crystal	space group	system	theory	remark	result	lab value
Pb3BeSSe3	#8	-	GGA-PBEsol	without LO-TO splitting	highest zone-center phonon frequency 489 cm-1	-
GdCoC2	#9	-	SevenNet-l3i5 (machine-learned potential)	-	lowest optical phonon at the zone centre (negative if imaginary) 85.26 cm⁻¹	-
wurtsalt ZnZrN2	P3m1	-	HSE06 hybrid DFT	-	formation energy -1.0 eV/atom	-
Rb2K2Ag2AsP	#1	-	MACE-MPA-0 (machine-learned potential)	-	volume 31 Å³/atom	-
Fe5Co2Pd	I-4m2	-	GGA-PBEsol	-	volume 12 Å³/atom	-
Ti2Mo3	#12	-	MACE-MPA-0 (machine-learned potential)	-	volume 16 Å³/atom	-
PtZn8	#139	+2% (001) biaxial strain	GGA-PBEsol	-	volume 14 Å³/atom	-
1T-HfSe2	-	ε_[0001] = -1.5%, uniaxial	rev-vdW-DF2	doubtful: the gap is so narrow that the bands may be inverted	hole mass (harmonic mean over directions) 0.387 m_e	-
Sc2IrAgAl4	Amm2	-	MACE-MPA-0 (machine-learned potential)	without LO-TO splitting	highest zone-center phonon frequency 365 cm-1	-
Ba4IrS6	#167	-	HLE17	-	calculated band gap 0.0 eV	-
BaPbHgO2Br2	#8	-	HLE17	-	mean electron effective mass 1.00 m_e	-
Ti4Ru5Al	#123	-	r2SCAN meta-GGA	-	formation energy -0.9 eV/atom	-
6H-SiC	-	shear strain of +3.6% between the [11-20] and [1-100] directions	r2SCAN meta-GGA	-	calculated smallest direct gap 3.433 eV	unstrained SiC (3C, F-43m): smallest direct gap = 5.8 eV (X5v-X1c critical point transition, assigned with band calculation, reflectivity)
Cd4MgSTe4	#160	-	GGA-PBEsol	-	elastic constant C13 29.57 GPa; elastic constant C33 69.98 GPa; elastic constant C44 11.61 GPa; Poisson's ratio (Hill average) 0.354; longitudinal speed of sound in a polycrystal 3.391 km/s; transverse speed of sound in a polycrystal 1.612 km/s	-
TeSe3O8	#6	ε_[010] = -1%, uniaxial	PET-OMAD-S+D3(BJ) (machine-learned potential)	-	energy relative to the unstrained cell 0.568 meV/atom; uniaxial stress, positive in tension -1.341 GPa	-
CoB2SnO6	#148	-	GGA-PBEsol	-	largest spin moment on one atom 2.605 μB	-